Computed values

PBEsol predicts that the band of the Si-B stretch of BH2 bonded to Si (mixed with the motion of the slab's own bonds; one mode per cell) at the reacting site after the step BH3(g) → BH2* + H* (at an adatom and the nearest rest atom (bare Si and bare Si)) on clean Si(111)-2×2 with adatoms (A_cell = 1.5 nm²) (remark: the product may have lower forms) has a harmonic vibrational wavenumber ν̃ of 694 cm^-1.
r2SCAN+rVV10 gives the band of the O-H stretch of hydrogen-bonded OH bonded to two Hf (one mode per cell) at the reacting site before the step OH* + aniline → NHPh* + H2O on hydroxylated m-HfO₂(-111) (2.3 terminal OH and 2.3 μ-OH per nm²) (A_cell = 1.3 nm²) (remark: such values missed their lab check in r2SCAN+rVV10) a harmonic vibrational wavenumber ν̃ of 3112 cm^-1 and a harmonic band position after H → D exchange of 2270 cm^-1.
r2SCAN+rVV10 predicts that the band of the antisymmetric deformation of CH3 bonded to C (mixed with the scissor of CH2 bonded to C and N; 5 modes per cell) at the reacting site after the step Ge-H* + Hf(NEtMe)4 → Ge-Hf(NEtMe)3* + HNEtMe on H-terminated Ge(100)-(2×1) (one H per dimer atom) (A_cell = 1.3 nm²) (remark: the product may have lower forms) has a harmonic band position averaged over modes with intensities as weights of 1475 cm^-1 and a harmonic band position after H → D exchange of 1060 cm^-1.
HSE06 at r2SCAN's lattice gives interstitial C next to interstitial N in 4H-SiC [P63mc] (4H polytype, charge +1, Cs symmetry, local vibrational mode: the highest of 5) an ω_harm of 1656 cm^-1.
PBEsol gives the band of the bend of OH bonded to Hf and Si (mixed with the bend of OH bonded to Si; motion of the slab's own bonds; 2 modes per cell) at the reacting site after the step Hf-O-H* + SiH3(NiPr2) → Hf-O-SiH3* + HNiPr2 (earlier: HfCl4 binds at O-H and loses Cl as HCl, then H2O replaces the grafted group's Cl with OH, releasing HCl (three times)) on OH-terminated α-cristobalite SiO₂(101) with 4.9 single Si-OH groups per nm² (A_cell = 1.6 nm²) (remark: such values missed their lab check in r2SCAN+rVV10; the product may have lower forms) a harmonic band position averaged over modes with intensities as weights of 984 cm^-1.
r2SCAN+rVV10 gives the band of the rock of CH3 bonded to Si (mixed with the antisymmetric Si-C stretch of CH3 bonded to Si; the 3rd highest in wavenumber of 3 such; one mode per cell) at the reacting site after the step N-H* + SiMe2(NMe2)2 → N-SiMe2(NMe2)* + HNMe2 on β-Si3N4(0001) with 6.0 NH2 and 6.0 NH per nm² (1.5 nm² cell) (remark: such values missed their lab check in r2SCAN+rVV10; the product may have lower forms) a harmonic vibrational wavenumber ν̃ of 676 cm^-1 and a harmonic band position after H → D exchange of 543 cm^-1.
HSE06 at r2SCAN's lattice gives a pair made of an O-site vacancy and a H interstitial in N₂OSi₂ [Cmc2₁] (charge +1, Cs symmetry, local vibrational mode: the 2nd highest of 2, a bend or wag of H across its bonds to Si and Si, in a phonon gap) (remark: its lab check passed, but had no case like this; the H fills the vacancy) an ω_harm of 840 cm^-1.
HSE06 at r2SCAN's lattice gives a pair made of a N substitutional on O and an Al-site vacancy in sapphire (Al₂O₃) (charge +4, C1 symmetry, local vibrational mode: the 2nd highest of 3, mainly a stretch of O-N) (remark: its lab check passed, but had no case like this) an ω_harm of 1365 cm^-1.